Calculated properties

1. NiBa2Te2F2 (P-4m2): r²SCAN plasma frequency 2.23 eV, v_F,rms 3.37 ×10⁵ m/s, resistivity–mean free path product (ρλ) 36.0 ×10⁻¹⁶ Ω m², lowest plasma frequency ω_p 0.17 eV, maximum Drude plasma frequency 2.73 eV, best-axis ρλ 24.0 ×10⁻¹⁶ Ω m²
2. Al3CuY2 (Cm): r²SCAN plasma frequency 3.28 eV, v_F,rms 4.15 ×10⁵ m/s, resistivity–mean free path product (ρλ) 20.6 ×10⁻¹⁶ Ω m², lowest plasma frequency ω_p 3.02 eV, maximum Drude plasma frequency 3.65 eV, best-axis ρλ 16.4 ×10⁻¹⁶ Ω m²
3. SrPd2Sb (Pna21): r²SCAN plasma frequency 2.33 eV, v_F,rms 4.32 ×10⁵ m/s, resistivity–mean free path product (ρλ) 42.4 ×10⁻¹⁶ Ω m², lowest plasma frequency ω_p 1.60 eV, maximum Drude plasma frequency 3.07 eV, best-axis ρλ 26.2 ×10⁻¹⁶ Ω m²
4. Ru4FeTi3 (P4/mmm): r²SCAN plasma frequency 4.36 eV, v_F,rms 5.71 ×10⁵ m/s, resistivity–mean free path product (ρλ) 16.2 ×10⁻¹⁶ Ω m², lowest plasma frequency ω_p 4.04 eV, maximum Drude plasma frequency 4.51 eV, best-axis ρλ 15.5 ×10⁻¹⁶ Ω m²
5. ordered NiGa0.25Al0.75 (P4/mmm): r²SCAN plasma frequency 6.98 eV, v_F,rms 7.45 ×10⁵ m/s, resistivity–mean free path product (ρλ) 7.65 ×10⁻¹⁶ Ω m², lowest plasma frequency ω_p 6.77 eV, maximum Drude plasma frequency 7.09 eV, best-axis ρλ 7.41 ×10⁻¹⁶ Ω m²
6. Ba2Au4In3Bi (P-4m2): r²SCAN plasma frequency 3.38 eV, v_F,rms 4.32 ×10⁵ m/s, resistivity–mean free path product (ρλ) 22.9 ×10⁻¹⁶ Ω m², lowest plasma frequency ω_p 2.25 eV, maximum Drude plasma frequency 3.82 eV, best-axis ρλ 17.9 ×10⁻¹⁶ Ω m²
7. Sn7Au2Ni4 (C2/m): r²SCAN plasma frequency 4.79 eV, v_F,rms 7.00 ×10⁵ m/s, resistivity–mean free path product (ρλ) 15.9 ×10⁻¹⁶ Ω m², lowest plasma frequency ω_p 3.18 eV, maximum Drude plasma frequency 5.96 eV, best-axis ρλ 10.8 ×10⁻¹⁶ Ω m²
8. YSr5Se6 (C2/m): r2SCAN+rVV10 plasma frequency 2.59 eV, v_F,rms 5.82 ×10⁵ m/s, resistivity–mean free path product (ρλ) 43.5 ×10⁻¹⁶ Ω m², lowest plasma frequency ω_p 2.43 eV, maximum Drude plasma frequency 2.83 eV, best-axis ρλ 37.4 ×10⁻¹⁶ Ω m²